DFT results

1. initially bare Si(100), with buckled dimers (p(2×2)), after adsorbing 5.1 HCl per nm², removal of one surface atom as SiCl4(g), 1.18 nm² cell: RPBE//r2SCAN+rVV10 (remark: not checked against measurements; a rebuilt layer, which a real surface needn't reach; an upper bound) energy cost of removal at the easiest site found, with any ligands abstracted from the surface 1.99 eV
2. HCl-covered tetragonal SrTiO3(001), SrO-terminated, at 14.9 HCl per nm², starting from the bare surface, removal of one surface atom as SrCl2(g), A = 1.21 nm² per surface cell: RPBE//r2SCAN+rVV10 (remark: not checked against measurements; a lower structure may exist; a rebuilt layer, which a real surface needn't reach; an upper bound) energy cost of removal at the easiest site found, with any ligands abstracted from the surface 2.13 eV
3. 4H-SiC(000-1), with one H on each top C atom, after adsorbing 3.1 HF per nm², removal of one surface atom as SiF3(g), 0.98 nm² cell: rev-vdW-DF2//r2SCAN+rVV10 (remark: not checked against measurements; a rebuilt layer, which a real surface needn't reach; an upper bound; on the hexagonally stacked one of this polytype's two terraces) energy cost of removal at the easiest site found, with any ligands abstracted from the surface 4.03 eV